DFT results

Task: estimate the HSE12+SOC result for ScMoB2 in No. 38.
Answer: density of states within about 0.4 eV of the Fermi level 0.260 states/eV per atom

Q: What does MS1 give for Sc9Ni3PtAu5 in No. 8 (small pair separation) (remark: doubtful: the cells may differ in a second way, such as a distortion that only some of them made, so their differences needn't come from the stated change)?
A: The density of states within about 0.4 eV of the Fermi level is 0.626 states/eV per atom.

Task: estimate the AM05 result for Pd9Sn2Bi in P4/mmm.
Answer: density of states within about 0.4 eV of the Fermi level 0.359 states/eV per atom

Q: What does HSE06 hybrid DFT give for IrPtGe2 in No. 11 (remark: doubtful: it includes the strain energy of another functional's geometry)?
A: The energy of formation is -0.59 eV per atom.

Q: What does optB86b-vdW give for B incorporated on the N sublattice (next to 3 Mo and 3 Ru) in TiMo2RuN4 in No. 164 (on 1 of 16 sublattice sites)?
A: The density of states within about 0.4 eV of the Fermi level is 0.582 states/eV per atom.

Q: What does HISS give for the (010) facet of K2SrCd2O4 in No. 12 (film thickness 5.6 Å)?
A: The ionization potential is 5.09 eV.

Q: What does DFT (PBEsol) give for Pb incorporated on the Al sublattice in AgAlO2 in No. 33 (on 1 of 8 sublattice sites)?
A: The theoretical widest gap near the Fermi level is 1.120 eV and the theoretical gap between filled and empty levels is 0.000 eV.
Measurements on undoped AgAlO2 (orthorhombic β, Pna21) find a band gap of 2.95 eV.

Q: What does r2SCAN meta-GGA give for LaPdAgSn2 in No. 129?
A: The density of states within about 0.4 eV of the Fermi level is 0.401 states/eV per atom.